Calculated properties

When a Sb-on-Se substitution (2-fold site) in PtSe4Te [C2/m] (1-in-24 replacement) is calculated with N12, the density of states within about 0.4 eV of the Fermi level is 0.382 states/eV per atom.
We ran PBEsol on a Cd-on-Sn substitution (site 5 of 5) in Rh3Sn5Y2 [P21] (1-in-20 replacement) and found that its density of states within about 0.4 eV of the Fermi level is 0.455 states/eV per atom.
When an Au-on-Al substitution in AlC2Ti3 [P63/mmc] (1-in-8 replacement) is calculated with vdW-DF3-opt1, the density of states within about 0.4 eV of the Fermi level is 0.374 states/eV per atom.
We ran r2SCAN on the neutral Zr vacancy in MgPt2Zr2 [P4/mbm] (30 atoms per supercell) and found that its density of states within about 0.4 eV of the Fermi level is 0.677 states/eV per atom.
When the neutral Hf vacancy in Al3Co2Hf3Rh [P31m] (27 atoms per supercell) is calculated with HSE06, the density of states within about 0.4 eV of the Fermi level is 0.491 states/eV per atom.
We ran r2SCAN on a neutral native Sn interstitial in CGe4Si4Sn [I-4m2] (50 atoms per supercell) and found that its density of states within about 0.4 eV of the Fermi level is 0.176 states/eV per atom.
We ran vdW-DF2 on a Zr-on-vanadium substitution in Nb2RhV [P42/mmc] (1-in-8 replacement) and found that its density of states within about 0.4 eV of the Fermi level is 1.053 states/eV per atom.
When Al3CuGe2In2Mg [Amm2] is calculated with PBEsol, the density of states within about 0.4 eV of the Fermi level is 0.351 states/eV per atom and the energy of mixing from Mg3CuAl3Ge2 and In3CuAl3Ge2 in the P-62m structure is 11.23 meV/atom.
We ran r2SCAN on In3MnS8Zn2 [R-3m] and found that its density of states within about 0.4 eV of the Fermi level is 0.143 states/eV per atom, its spin polarisation near the Fermi level is 99.32 % and its largest spin moment on one atom is 3.975 μB.
When a neutral O interstitial in Sn2Si4CGe5 [R3] (24-atom cell) is calculated with rVV10, the density of states within about 0.4 eV of the Fermi level is 0.122 states/eV per atom.
We ran HSEsol on AlFeMnRu [R3m] and found that its density of states within about 0.4 eV of the Fermi level is 0.429 states/eV per atom, its spin polarisation near the Fermi level is -21.16 % and its largest spin moment on one atom is 3.845 μB.
When an In-on-Mg substitution in AlMgRh2 [P4/mmm] (1-in-8 replacement) is calculated with r2SCAN, the density of states within about 0.4 eV of the Fermi level is 0.268 states/eV per atom.
When neutral antisite In on the Rh sublattice (site 1 of 3) in Ca2Ga3InRh4 [P-4m2] (30 atoms per supercell) is calculated with r2SCAN, the density of states within about 0.4 eV of the Fermi level is 0.427 states/eV per atom.
When a Pt-on-Au substitution in Heusler Au2InZr [Fm-3m] (1-in-16 replacement) is calculated with PBEsol, the density of states within about 0.4 eV of the Fermi level is 0.324 states/eV per atom.
We ran optB88-vdW on AuBi2Sb [R-3m] and found that its density of states within about 0.4 eV of the Fermi level is 0.460 states/eV per atom.
When Ag2AsSSe3Zn [P1] is calculated with PBEsol, the density of states within about 0.4 eV of the Fermi level is 0.314 states/eV per atom and the energy of mixing from Ag2ZnAsS4 and Ag2ZnAsSe4 in the I-4 structure is 1.551 meV/atom.
We ran HSE06 on the neutral Rh vacancy (4-fold site) in GaGe4Rh3Y2 [P-4m2] (30 atoms per supercell) and found that its density of states within about 0.4 eV of the Fermi level is 0.351 states/eV per atom.
We ran HSE06 on FeMg4Pd4Pt5 [Cc] (widely separated impurity pair) and found that its density of states within about 0.4 eV of the Fermi level is 0.328 states/eV per atom, its spin polarisation near the Fermi level is -9.50 %, its net spin moment of the cell is 7.912 μB and its largest spin moment on one atom is 3.584 μB.
We ran MGGAC on Ni6Rh3TaV2 [C2/m] and found that its density of states within about 0.4 eV of the Fermi level is 0.828 states/eV per atom.
We ran rev-vdW-DF2 on Cs substituting for Ba in BaGe6 [P21/m] (1 in 4) and found that its density of states within about 0.4 eV of the Fermi level is 0.341 states/eV per atom.
We ran r2SCAN on the neutral Zr vacancy in AgAuZr2 [P4/mmm] (32 atoms per supercell) and found that its density of states within about 0.4 eV of the Fermi level is 1.003 states/eV per atom.
We ran PBEsol on the neutral Sr vacancy in AgAl2MgSr [Imm2] (25 atoms per supercell) and found that its density of states within about 0.4 eV of the Fermi level is 0.519 states/eV per atom.
We ran r2SCAN on a Pb-on-W substitution in Al12W [Im-3] (1-in-4 replacement) and found that its density of states within about 0.4 eV of the Fermi level is 0.292 states/eV per atom.
We ran mBEEF on neutral antisite S on the Te sublattice in Pt2S2SeTe [P2/m] (24 atoms per supercell) and found that its density of states within about 0.4 eV of the Fermi level is 0.098 states/eV per atom.